BiSbTe2S in P2/m was studied in revTPSS (remark: doubtful: it includes the strain energy of another functional's geometry), where its formation energy equals -0.25 eV per atom. Within optB88-vdW, Y2ScAlS6 in R3 is found to have a formation energy of -2.04 eV per atom. Within HSE, CsVOBr2Cl2 in C2 is found to have a formation energy of -1.63 eV per atom. Within r²SCAN+rVV10, lead cadmium tin selenide (PbCdSn2Se4) in Pmmm (remark: doubtful: it includes the strain energy of another functional's geometry) is found to have a formation energy of -0.54 eV per atom. Within PBEsol+D3(BJ), Li2LaInO4 in I-42m (remark: doubtful: it includes the strain energy of another functional's geometry) is found to have a formation energy of -2.38 eV per atom. Nb2VSi2 in P4/mbm was studied in r²SCAN, where its formation energy equals -0.66 eV per atom. Hf2AlO in P63/mmc was studied in GGA-PBEsol, where its formation energy equals -1.37 eV per atom. cesium sodium platinum hydride (CsNaPtH2) in R3m was studied in WC, where its formation energy equals -0.29 eV per atom. lithium copper scandium selenide (LiCuSc2Se4) in I-42m was studied in GGA-PBEsol, where its formation energy equals -1.16 eV per atom. As measured, NaNO2 (Imm2) has a formation enthalpy of -358.7 kJ/mol (298 K). NaNO2 in Imm2 was studied in HSE, where its formation energy equals -0.88 eV per atom. Within BEEF-vdW, scandium aluminum nitride (Sc2AlN3) in C2/m is found to have a formation energy of -1.57 eV per atom. Within DFT-LDA, intermetallic ScPtNiGa in P-6m2 is found to have a formation energy of -0.84 eV per atom. As measured, B2S3 (phase not stated) has a formation enthalpy of -240.6 kJ/mol (298 K). boron trisulfide (B2S3) in Cmc2_1 was studied in r²SCAN, where its formation energy equals -0.44 eV per atom. Within rVV10, Ge4SF6 in R3 is found to have a formation energy of -1.85 eV per atom. intermetallic LaAg3Al in Cm was studied in HSE, where its formation energy equals -0.26 eV per atom. Within GGA-PBEsol, intermetallic Mg2Pd in P-3m1 is found to have a formation energy of -0.47 eV per atom. Within r²SCAN, Al2B2AsBi3 in C2 is found to have a formation energy of 0.32 eV per atom. Within r²SCAN, intermetallic NbTaMo4 in Cmm2 is found to have a formation energy of -0.07 eV per atom. Within PET-OMat-S (machine-learned potential), SrLaLiSSe2 in Cmcm is found to have a formation energy of -1.87 eV per atom. Within GGA-PBEsol, CsRbHfCl2I4 in Cm is found to have a formation energy of -1.62 eV per atom. CaCuTeF in P4/nmm was studied in DFT-LDA, where its formation energy equals -1.96 eV per atom. Within r²SCAN, CaAg4Zn2 in I4/mmm is found to have a formation energy of -0.17 eV per atom. When MgSiO3 (enstatite, Pbca) is measured, the formation enthalpy is -1548.9 kJ/mol (298 K). MgSiO3 in R3c was studied in DFT-LDA, where its formation energy equals -3.06 eV per atom. sodium scandium manganese chloride (NaScMnCl6) in P312 was studied in MACE-MPA-0 (machine-learned potential) (remark: doubtful: it relaxed to a cell whose proportions differ from the given one's by over 8%), where its formation energy equals -1.79 eV per atom.